Computed values

bare Ir(111), N atom (in C8H20N2Si; bonded to 2 C and Si, and to Ir of the surface) of reacted SiH2(NEt2)2 (split into C8H20N2Si (on Ir) and 2 × H (on Ir)), coverage 0.63 per nm² | r²SCAN ΔSCF on r²SCAN+rVV10 geometries (remark: not checked against measurements; other products may be lower) | core-level N 1s binding-energy shift (relative to N bonded to 2 C and Si in gaseous SiH2(NEt2)2, after adding the adsorbate-free surface's work function): 0.80 eV | initial-state part of the N 1s shift (relative to N bonded to 2 C and Si in gaseous SiH2(NEt2)2, after adding the adsorbate-free surface's work function): 3.50 eV | final-state (screening) part of the N 1s shift (relative to N bonded to 2 C and Si in gaseous SiH2(NEt2)2, after adding the adsorbate-free surface's work function): -2.70 eV
amorphous In-Ga-Zn oxide (In:Ga:Zn = 2:1:3), O atom (neighbours Zn at 1.88 Å (which has 3 O), In at 2.07 Å (5 O), In at 2.15 Å (5 O), Zn at 2.22 Å (5 O)), defect-free, quenched sample 3, 1 eV broadening, energy scale calibrated to ZnO's measured peak | r²SCAN with half a core hole (remark: not checked against measurements; a learned potential made the glass) | absolute height of the 1st of 2 peaks in the oxygen K-edge absorption spectrum: 1.11 Mb | O K-edge XANES peak height (absolute cross section, 2nd of 2 peaks): 0.75 Mb
InAlP2 in P-4m2, Sn on P's site | r²SCAN | nearest-neighbour distance d_NN of Sn (neighbour: Al), charge +2: 2.65 Å | magnitude of the Sn displacement from its lattice site for defect charge +2: 0.28 Å | nearest-neighbour distance d_NN of Sn (neighbour: Al), charge +1: 2.59 Å | magnitude of the Sn displacement from its lattice site for defect charge +1: 0.24 Å | nearest-neighbour distance d_NN of Sn (neighbour: Al), charge 0: 2.57 Å | magnitude of the Sn displacement from its lattice site for defect charge 0: 0.14 Å
HfZrO4 in Pc, Y on Zr's site next to a vacancy of O, polar orthorhombic phase, Hf and Zr in alternate (001) planes, charge +2, spin 1/2, on the O site with 1 Hf and 2 Zr at a mean 2.11 Å, about C1 symmetry, nucleus: Y with 7 O at 2.18 to 2.79 Å, part of the defect, 2.35 Å from the atom with the most spin | HSE06 (remark: the isotropic part lacks core polarization) | ⁸⁹Y isotropic hyperfine coupling constant: 0.85 MHz | A_dip(⁸⁹Y) (A∥ = A_iso + 2A_dip): -0.66 MHz
cadmium telluride in No. 216, under (110)[001] shear, all other stress components relaxed | PBEsol (remark: not checked against measurements) | shear strain (engineering) at peak stress: 24.5 %
α-cristobalite SiO2(101) surface with 4.9 single silanol groups per nm², band of the antisymmetric deformation of CH3 bonded to N (8 modes per cell) at the reacting site after the step O-SiMe3* + SiH(NMe2)3 → O-SiH(NMe2)2* + SiMe3(NMe2) (earlier: SiMe3(NMe2) binds at O-H and loses NMe2 as HNMe2), computational cell 1.6 nm² in area | PBEsol (remark: such values missed their lab check in r2SCAN+rVV10; the product may have lower forms) | intensity-weighted average harmonic wavenumber: 1428 cm⁻¹
GaF3(01-12) with one added GaF3 unit, reaction Ga* + F* + C2H6(g) → Ga(C2H5)* + HF(g) at the added Ga atom (originally bonded to 6 F), 2.01 nm² cell | HSE06-D3(BJ)//r²SCAN+rVV10 (remark: not checked against measurements) | energy of reaction for ligand uptake: 0.42 eV
splitting of the Zr–N bond of ZrF3-NH2 (a molecular model of the oxidised surface of zirconium nitride) on reaction with HF in water, 3 added explicit waters, c(etchant) = 1 mol/L, via initial addition of the new group to the metal | DLPNO-CCSD(T)/CBS//B3LYP-D4 plus ωB97M-V/SMD solvation (remark: this method missed its lab check; includes the metal's uptake of water; the metal may hold too few waters) | ΔG_RC relative to isolated reactants (T = 25 °C): -140.3 kJ/mol | ΔG at 25 °C from the separated reactants to the first transition state (Zr–F bond formation with hydrogen transfer): -97.3 kJ/mol | free energy at 25 °C of the intermediate with the bond unbroken and a new non-aqua ligand on the metal centre, relative to the isolated reactants: -183.1 kJ/mol | ΔG(isolated reactants → transition state 2) for cleavage of the Zr–N bond at 25 °C: -141.1 kJ/mol | Gibbs free energy of the product complex relative to the separated reactants at 25 °C: -189.4 kJ/mol
hafnium silicate in No. 141, Br diffusing interstitially, path: the lowest for long-range travel along one line, charge +1 | PBEsol (remark: not checked against measurements) | migration energy barrier: 0.27 eV
TiN in Fm-3m, Ca on Ti's site | PBEsol on r²SCAN geometries (remark: not checked against measurements) | solution energy of Ca relative to bulk Ca and bulk Ti: 2.40 eV
gaseous LuH2, name: lutetium dihydride | G0W0@ωB97X-D3(BJ)//ωB97X-D3(BJ) (remark: not checked against measurements) | binding energy of occupied level 7, counted from the highest, with levels of like energy grouped: 16.9 eV | binding energy of occupied level 8, counted from the highest, with levels of like energy grouped: 36.6 eV | binding energy of occupied level 9, counted from the highest, with levels of like energy grouped: 37.1 eV
NH2/H-terminated AlN(10-10) (one NH2 on each surface Al, one H on each surface N), band of the symmetric Hf-N stretch of NH2 bonded to Hf (one mode per cell) at the reacting site before the step N-H* + N-Hf(NH2)3* → (N)2Hf(NH2)2* + NH3 (earlier: HfCl4 binds at N-H and loses Cl as HCl, then NH3 replaces the grafted group's Cl with NH2, releasing HCl (three times)), computational cell 0.9 nm² in area | rev-vdW-DF2 | harmonic normal-mode frequency: 581 cm⁻¹
T-phase (P42/nmc) ZrO2 (110) film with 6 layers of metal ions and vacuum on both sides, indexed with a = 3.6 Å, b = 3.6 Å, c = 5.2 Å, 2 × (O → NH) per 26 Å² on each surface | HSE06 on r²SCAN+rVV10 geometries (remark: not checked against measurements; the bare film is only metastable; it may have no barrier to the lower form; sensitive to the arrangement of H; only metastable) | change in ionization potential relative to the bare film (from the bulk VBM, averaged over both surfaces): -2.01 eV
gas-phase ligand exchange NbH3Cp2 + Al(CH3)3 → NbH3(CH3)Cp + Al(CH3)2Cp | ωB97X-D3(BJ) | ΔS_TS (298 K, 1 bar, singlet, step 1 of 2, vs. separated reactants): -192.6 J/(mol K) | zero-point correction to the barrier measured from the separated reactants for step 1 of 2 on the singlet pathway: 8.4 kJ/mol
glassy In2O3, In atom (neighbours O at 2.14, 2.14, 2.16, 2.18 and 2.34 Å; H at 2.04 Å; nearest metal In at 3.14 Å; 2.04 Å from the defect) at an O vacancy holding one H (charge +1; as H on metal; the missing O was bonded to 4 In; nearest metals In at 2.2 Å, In at 2.3 Å, In at 2.3 Å, In at 2.6 Å and In at 3.9 Å) | r²SCAN (remark: such values missed their lab check, which had only other elements; a learned potential made the glass) | C_Q (e²qQ/h) of ¹¹⁵In: 111 MHz | electric-field-gradient (EFG) asymmetry η: 0.71
GaN(0001) with H2O adsorbed on a quarter of the first-layer Ga atoms and OH on all the others, C atom (in C3H9Si; bonded to 3 H and Si; one of 3 alike) of reacted SiMe3Cl (split into C3H10OSi (with OH from the slab, with no bond to the surface) and Cl (on Ga)), adsorbed at an areal density of 0.95/nm² | HSE06 ΔSCF on r²SCAN+rVV10 geometries (remark: not checked against measurements; the slab has an unscreened polarization field; the surface is metastable, as it has a lower form; other products may be lower) | C 1s binding energy shift relative to C bonded to 3 H and one Si in gas-phase SiMe3Cl: -0.94 eV
indium-doped ZrO2 in the polar Pca2_1 phase, In on 6.25% of cation sites with compensating V_O on 1.56% of O sites, ε = 0% (biaxial), (001) film, Zr30In2O63 SQS supercell, uniform P reversal, spacer and polar layers trading places | r²SCAN (remark: not checked against measurements) | polarization switching barrier: 35.5 meV per formula unit | energy of the switched state relative to the initial state, with the dopant sites unchanged: 9.3 meV per formula unit | spontaneous polarisation along c, taken as half the switched charge: 47.8 μC/cm2
amorphous mixed oxide of indium, gallium and zinc in the atomic proportions 3:1:2, H atom (of a hydroxyl; nearest O at 0.967 and 2.69 Å; its O has Zn at 2.07 Å (which has 4 O), Zn at 2.07 Å (4 O), In at 2.26 Å (6 O)) at an O vacancy holding two H (charge +2; as one H on metal and a hydroxyl; the missing O was bonded to 4 In; nearest metals In at 2.1 Å, In at 2.3 Å, In at 2.3 Å, In at 2.6 Å and Ga at 3.5 Å) | r²SCAN (remark: such values missed their lab check, which had only other elements; a learned potential made the glass) | electric quadrupole coupling constant C_Q of the ²H nucleus: 0.303 MHz | electric-field-gradient (EFG) asymmetry η: 0.02
single adatom of Co on the Ta(110) substrate capped with one pseudomorphic Ru layer | PBEsol (remark: not checked against measurements; it's partly embedded in the top layer; functionals disagree on its spin; the clean slab's structure differs between functionals; the added element's arrangement is assumed) | exchange diffusion barrier with a surface atom: 0.634 eV
H interstitial within a freestanding 1T-HfSe2 monolayer | HSE06 (remark: the same atoms are lower as another defect; a carrier spreads over the cell; such sites, shapes and spins missed their lab check) | total magnetic moment (spin only) in charge state 0: 1 μ_B | d_min(H–Hf) in charge state 0: 2.06 Å | Bader charge of H for the defect in charge state 0: -0.53 e
transition state in the aqueous cleavage of the Si-O bond of Si(C(CH3)3)(CH3)2-OSiH3 (a cluster model of a silylated oxide or low-k film) by water (helped by H3PO4), 3 further explicit waters, etchant at 1 mol/L, direct path with no adduct; at this point: Si-O forms, Si-O breaks and 2 H transfers | B3LYP-D4/C-PCM | Si–O(leaving group) distance: 2.327 Å | imaginary frequency magnitude: 84 cm⁻¹ | bond-forming Si–O distance: 1.905 Å | attack angle relative to the bond to the leaving group: 171 deg
monoclinic HfO2 in P21/c, vacancy of Hf next to a vacancy of O, on the O site with 3 Hf neighbours at a mean 2.08 Å, net spin 0 μB at charge -2 and 1 μB at charge -3, in a metastable form at charge -2 | r²SCAN | total mass-weighted distortion ΔQ (-2/-3): 3.45 amu^½ Å | largest atom displacement on changing charge state, -2/-3: 0.17 Å
Ge(100)-p(2×2) with tilted dimers and no adsorbates, reaction AlMe2* → AlMe* + Me* (further dissociation; following AlMe3 → AlMe2* + Me*; the grafted Al is bonded to two Ge of the surface), slab model with a 1.28 nm² lateral cell | r²SCAN+rVV10 | C-Ge bond length of the newly formed bond in the product: 1.98 Å
c-silicon, substitutional Te next to substitutional Te, spin magnetic moments of 1 and 0 μB in charge states +1 and 0, respectively | DD-r²SCAN (remark: depends on the cell's size) | (0/1+) level relative to the valence band maximum: 1.02 eV | (0/1+) level's depth below the conduction band minimum: 0.13 eV